Task: estimate the r2SCAN+rVV10 result for one Xe atom in low-k organosilicate glass (SiCOH) with a 1:1 CH3:Si ratio (Si22C22O33H66 supercell) (at one cell's bottleneck, centred 0.87 Å from the nearest atom of the undisturbed glass, closest contact Xe to H 2.90 Å) (remark: not checked against measurements; the glass is a bond-switching model; a lower path may be missing).
Answer: barrier to permeation (highest point of the easiest path through the glass, relative to the free gas) 0.44 eV, barrier to diffusion (highest point of the easiest path through the glass, relative to the lowest site) 0.72 eV and zero-point correction to the barrier to permeation 0.01 eV

Task: estimate the r2SCAN on r2SCAN+rVV10 geometries result for one Xe atom in amorphous Si4O5N2 (at one cell's bottleneck, in a ring of 6 Si, 3 N and 3 O atoms, centred 1.94 Å from the nearest atom of the undisturbed glass, closest contact Xe to Si 2.79 Å) (remark: not checked against measurements; a learned potential made the glass).
Answer: barrier to permeation (highest point of the easiest path through the glass, relative to the free gas) 4.48 eV and barrier to diffusion (highest point of the easiest path through the glass, relative to the lowest site) 4.26 eV

Task: estimate the r2SCAN on r2SCAN+rVV10 geometries result for one Xe atom in organosilicate glass (SiCOH) with one methyl group to three Si (modelled as Si30C10O55H30) (at one cell's bottleneck, centred 1.46 Å from the nearest atom of the undisturbed glass, closest contact Xe to H 2.86 Å) (remark: not checked against measurements; the glass is a bond-switching model).
Answer: barrier to permeation (highest point of the easiest path through the glass, relative to the free gas) 1.35 eV and barrier to diffusion (highest point of the easiest path through the glass, relative to the lowest site) 1.42 eV

Task: estimate the rev-vdW-DF2 on r2SCAN+rVV10 geometries result for one NO molecule in densified amorphous SiO2 (at one cell's bottleneck, in a ring of 8 Si and 8 O atoms, centred 2.05 Å from the nearest atom of the undisturbed glass, closest contact O to O 2.46 Å) (remark: not checked against measurements; the glass is a bond-switching model; the search can miss sites where the gas takes an electron or reacts).
Answer: barrier to permeation (highest point of the easiest path through the glass, relative to the free gas) 1.64 eV and barrier to diffusion (highest point of the easiest path through the glass, relative to the lowest site) 1.71 eV